DFT results

formula; space group; case; theory; remark; result
orthorhombic Y₂BeO₄ (yttrium beryllium oxide); Pnma, No. 62; -; HSE06, on the structure from r²SCAN; -; electronic permittivity in HSE06 3.36
orthorhombic GdV₂O₄ (gadolinium vanadium oxide); Pnma, No. 62; -; DFT-r2SCAN; -; "shear modulus 94 GPa; Young's modulus 241 GPa"
monoclinic Ca₂TaMoO₆ (calcium tantalum molybdenum oxide); P2₁/c, No. 14; -; DFT-r2SCAN; -; formation energy -2.97 eV/atom
trigonal intermetallic Ba₇Al₁₃; P-3m1, No. 164; -; DFT-r2SCAN; -; bulk modulus 39 GPa
orthorhombic intermetallic Nd₅Pb₂Sn₂; Cmce, No. 64; -; DFT-r2SCAN; -; volume 31.9 Å³/atom
BiAs2Te3; P-3m1; -; r²SCAN+rVV10; -; "transmittance of daylight through a film 10 nm thick 7 %; plasmonic quality −ε1/ε2 at 1550 nm 0.00; reflectance at 1550 nm 64 %; contrast of the reflectance between polarisations at 1550 nm 5 points"
hexagonal CaHf₃N₄ (calcium hafnium nitride); P6₃/mmc, No. 194; -; DFT-r2SCAN; -; formation energy -1.88 eV/atom
trigonal Fe₂Si (iron silicide); P-3m1, No. 164; -; DFT-PBEsol; -; "largest spin polarisation along any direction of a current that phonons alone scatter 0.00 %; size of the mean spin polarisation of a current that phonons alone scatter 0.00 %; phonon-limited resistivity at 300 K along the best direction 17.18 μΩ cm"
orthorhombic BiCuPdS₃ (bismuth copper palladium sulfide); P2₁2₁2₁, No. 19; -; DFT-r2SCAN; -; "shear modulus 23 GPa; Young's modulus 61 GPa"
Li3InGe; R3m; -; r²SCAN+rVV10; -; net magnetic moment 0.00 μB/atom
orthorhombic intermetallic Y₄CoGa₃; Pmm2, No. 25; -; DFT-r2SCAN; -; "root-mean-square Fermi velocity 3.15 10⁵ m/s; plasma frequency along a 3.20 eV; plasma frequency along b 2.85 eV; plasma frequency along c 1.49 eV"
Ag2CdGeSe4; Pna21; carriers: electrons; HSE06 with spin-orbit coupling where it matters, at 300 K; -; density-of-states mass of the electrons in HSE06 0.12 mₑ
YCu3Cr4O12; Im-3; -; r²SCAN+U; -; "largest atomic moment 2.21 μB; magnetisation 0.00 T; lead of parallel spins over the best other order -120 meV per magnetic atom"
orthorhombic KZrSnF₇ (potassium zirconium tin fluoride); Pmna, No. 53; -; PBE0; -; calculated band gap 6.19 eV
monoclinic LiGe₃SbTe₅; Cm, No. 8; -; DFT-r2SCAN; -; volume 28.2 Å³/atom
orthorhombic SrHfS₃ (strontium hafnium sulfide); Pnma, No. 62; -; HSE06+D3; -; formation energy -2.12 eV/atom
rhombohedral Sc₂GeS; R-3m, No. 166; -; r²SCAN, with independent particles; -; "film's extinction coefficient k at 193 nm 1.92; film's refractive index n at 193 nm 1.71"
ilmenite-type MnNiO₃; -; -; r²SCAN+U; -; bulk modulus 206 GPa
MgCu2-type Ni₂Sc; -; -; isotropic Eliashberg theory in r²SCAN; -; superconducting temperature by isotropic Eliashberg theory in r2SCAN, with any correction for spin-orbit coupling 0.0 K
HfZrC; C2/m; -; DFT-r2SCAN; -; formation energy -0.72 eV/atom
orthorhombic BiScS₃ (bismuth scandium sulfide); Pnma, No. 62; temperature: 300, mass of: Sc, mass: 114.8; Boltzmann equation in r²SCAN+rVV10, with Sc's mass set to 114.8; -; "mean lattice thermal conductivity at 300 K by the Boltzmann equation in r2SCAN, with one element's mass changed 2.24 W/(m K); lattice thermal conductivity in its best direction at 300 K by the Boltzmann equation in r2SCAN, with one element's mass changed 4.06 W/(m K); lattice thermal conductivity in its worst direction at 300 K by the Boltzmann equation in r2SCAN, with one element's mass changed 1.15 W/(m K); ratio of the best direction's lattice thermal conductivity to the worst's at 300 K by the Boltzmann equation in r2SCAN, with one element's mass changed 3.53; mean lattice thermal conductivity with one isotope of each element at 300 K by the Boltzmann equation in r2SCAN, with one element's mass changed 2.25 W/(m K); mean width of the phonons, as a share of their frequency, at 300 K by the Boltzmann equation in r2SCAN, with one element's mass changed 2.34 %"
orthorhombic MgZnS₂ (magnesium zinc sulfide); Pna2₁, No. 33; temperature: 300; r²SCAN+rVV10; -; lattice thermal conductivity along c at 300 K by the Boltzmann equation in r2SCAN 13.21 W/(m K)
orthorhombic intermetallic MnPd₆Zn₅; Cmmm, No. 65; (001) face; DFT-r2SCAN; -; surface energy 1.67 J/m2
monoclinic YSr₂SbO₆; P2₁/c, No. 14; -; DFT-HSE06; -; volume 14.0 Å³/atom
trigonal intermetallic MnCo₅; P-3m1, No. 164; -; DFT-r2SCAN; -; "largest atomic moment 3.32 μB; magnetisation 2.20 T; size of the spin polarisation at Fermi level 66 %; lead of parallel spins over the best other order 160 meV per magnetic atom"
tavorite LiMnPO₅H; -; -; DFT-HSE06; -; calculated least direct gap 2.67 eV
orthorhombic intermetallic TaW; Cmmm, No. 65; (110) face; r²SCAN+rVV10; -; surface energy 3.72 J/m2
rhombohedral VK₂Te₃O₁₂; R-3m, No. 166; -; DFT-r2SCAN; without LO-TO splitting; highest zone-center phonon frequency 829 cm-1
NaAs; P21/c; -; r²SCAN+rVV10; -; "shear modulus 16 GPa; Young's modulus 42 GPa"
Sr3Al3TaSi2O14; P321; -; DFT-r2SCAN; -; "lattice thermal conductivity along a at 300 K by the Boltzmann equation in r2SCAN 2.13 W/(m K); lattice thermal conductivity along b at 300 K by the Boltzmann equation in r2SCAN 2.13 W/(m K); lattice thermal conductivity along c at 300 K by the Boltzmann equation in r2SCAN 3.16 W/(m K); free path beyond which half of the heat is carried at 300 K by the Boltzmann equation in r2SCAN 13.5 nm; mean lattice thermal conductivity with one isotope of each element at 300 K by the Boltzmann equation in r2SCAN 2.49 W/(m K); share of the heat-carrying phonons' scattering that is by four-phonon collisions at 300 K by the Boltzmann equation in r2SCAN 13.8 %"
triclinic V₄LiO₅F₇; P1, No. 1; -; Boltzmann equation in r²SCAN+U; -; "share of the lattice thermal conductivity that is tunnelling between modes at 300 K by the Boltzmann equation in r2SCAN+U 13.69 %; mean width of the phonons, as a share of their frequency, at 300 K by the Boltzmann equation in r2SCAN+U 2.49 %"
hexagonal Li₈SiO₆; P6₃cm, No. 185; -; DFT-HSE06; -; net magnetic moment 0.00 μB/atom